| compound | space group | functional | L* (CIELAB colour) | colour parameter a* | b* value | CIELAB chroma |
|---|---|---|---|---|---|---|
| YCu9Si2 | I4_1/amd, No. 141 | r2SCAN | 79 | 3 | 3 | 4 |
| Au2SbTe | R-3m, No. 166 | r2SCAN | 88 | 4 | 1 | 4 |
| Y3Ru2Al9 | Immm, No. 71 | r2SCAN | 78 | -2 | 4 | 5 |
| Ru2GeP | P2_1/c, No. 14 | r2SCAN | 73 | 0.00 | -2 | 2 |
| BaNiRh2 | R-3m, No. 166 | r2SCAN | 82 | 0.00 | 4 | 4 |
| BaNi5Si2 | Immm, No. 71 | r2SCAN | 79 | 1 | 6 | 6 |
| NbCoAuZn | P4mm | r2SCAN | 79 | -2 | 8 | 8 |
| Ca4MgGa3 | P4/mmm, No. 123 | r2SCAN | 80 | 1 | -5 | 5 |
| La9Co2In3 | P-3m1 | r2SCAN | 78 | -1 | 4 | 4 |
| PbS (lead sulfide) | Pm-3m, No. 221 | r2SCAN | 72 | 0.00 | -7 | 7 |
| Ca5MgNi4 | C2/m, No. 12 | r2SCAN | 76 | 3 | -1 | 3 |
| ordered SrGe1.5Si0.5 | Fmmm, No. 69 | r2SCAN | 71 | 4 | -1 | 4 |
| Ta2Co3Ni3 | Pmmm, No. 47 | r2SCAN | 84 | 0.00 | 1 | 1 |
| Y2Ni3AlGe4 | P-4m2, No. 115 | r2SCAN | 75 | 0.00 | 3 | 3 |
| La10Ga3Bi3 | P-62m | r2SCAN | 74 | 1 | 4 | 4 |
| Y6Si2AsSe3 | C2/m, No. 12 | r2SCAN | 64 | 2 | 2 | 3 |
| Pt5TlAs | P4/mmm, No. 123 | r2SCAN | 84 | -2 | 4 | 5 |
| NbVB4 | P6/mmm, No. 191 | r2SCAN | 81 | 3 | 10 | 10 |
| Y6AuTe3Se2 | C2/m, No. 12 | r2SCAN+rVV10 | 62 | 4 | 11 | 12 |
| Ag4InAl2 | P3m1, No. 156 | r2SCAN | 90 | -1 | -1 | 2 |
| Sc2CoCu | Fm-3m | r2SCAN | 78 | -4 | 12 | 12 |
| MgSb3 | Cmcm | r2SCAN+rVV10 | 84 | 0.00 | 5 | 5 |
| CaSbS3 | Pnma, No. 62 | r2SCAN | 63 | 7 | 1 | 7 |
| FeZn3 | Pm-3m, No. 221 | r2SCAN | 75 | -1 | 1 | 1 |
| Bi2AsS | R-3m, No. 166 | r2SCAN+rVV10 | 91 | -1 | -1 | 2 |
| Sr2Pd4BiSb3 | P-4m2, No. 115 | r2SCAN | 76 | 6 | 33 | 33 |
| Pd3S4 | Fd-3m, No. 227 | r2SCAN | 82 | -4 | 18 | 18 |
| SrRhPF | P4/nmm | r2SCAN | 64 | -11 | 2 | 11 |
| Ba2AgAu | Amm2 | r2SCAN | 72 | 6 | -1 | 6 |
| ZnF3 | R-3c, No. 167 | r2SCAN | 74 | 3 | -16 | 17 |
| BaSr5Bi4 | C2/m | r2SCAN+rVV10 | 67 | -2 | -1 | 2 |
| Rb(O2)2 | Cmce, No. 64 | r2SCAN | 13 | 2 | -6 | 6 |